PtTi2S3Se3 (P3m1); LDA; calculated bandgap 0.00 eV
GaClBr2 (P1), with the lattice vectors of InClBr2; r²SCAN+D3(BJ); calculated bandgap 2.82 eV
Ca2LaNbO6 (R3), (0001) in-plane biaxial strain of -1%; r²SCANh; calculated bandgap 5.08 eV
Rh2PtNiAl4 (R-3m), +1.5% shear strain between [1-100] and [0001]; HSE06; calculated bandgap 0.00 eV
GePb3C3Sn (R3m); HSE06; calculated bandgap 0.00 eV
Sr2ZnCdO2Te2 (Cm); TPSSh; calculated bandgap 2.16 eV
Hg4Se3Te (R3m), (11-20) in-plane biaxial strain of +2.4%; LDA; calculated bandgap 0.00 eV
AgCuCdSnS4 (I-4); LDA; calculated bandgap 0.00 eV